DFT results

## model 2 of the a-SiO2/a-InGaZnO4 interface with a nearby O vacancy and added F, 5.7 Å into the a-SiO2 from interface 1
r²SCAN results
remark: one site in one model; not checked against measurements
dissociation energy for release of a free F atom, defect charge q = +1 in both initial and final states: 7.07 eV
dissociation energy for release of a free F atom, defect charge q = 0 in both initial and final states: 3.98 eV
binding energy with respect to atomic F (positive = exothermic binding) at EF = EV of amorphous InGaZnO4: 5.17 eV
binding energy Eb referenced to an isolated F atom, positive for a bound state, for the Fermi level at the middle of the amorphous InGaZnO4 band gap: 5.93 eV
energy released on binding a free F atom, with the Fermi level at the conduction-band minimum of amorphous InGaZnO4: 5.22 eV

## substitutional nitrogen (N_O) with additional fluorine near the a-Al2O3/a-InGaZnO4 heterointerface, 2.5 Å into the a-InGaZnO4 from interface 1
HISS results
remark: one site in one model; includes a wider rearrangement of the stack; not checked against measurements
dissociation energy for release of a free F atom, defect charge q = +1 in both initial and final states: 4.15 eV